Simulation summary

When a (102)-oriented surface of Er₂B₄C (space group Immm, #71) is calculated with r²SCAN, the WF is 3.21 eV.
When a (112)-oriented surface of TiRh₄Be₃ (space group P4/mmm, #123) is calculated with r²SCAN, the surface formation energy is 2.51 J m⁻².
When Cu₁₆Cd₇NiSn₈Te₁₆S₁₆ (space group Fmm2, #42) is calculated with r2SCAN+rVV10 (remark: the magnetic order is undecided), the magnetic moment is 0.00 μB per atom.
We ran HSE06 (on a learned potential's structures, which DFT didn't relax again where its forces were small, with any size correction from that potential's own relaxations, and in HSE06's lattice) on orthorhombic SrZrO₃ (space group Pnma, #62) and found that its copper interstitial migration energy along the most favorable pathway (HSE06) is 0.745 eV.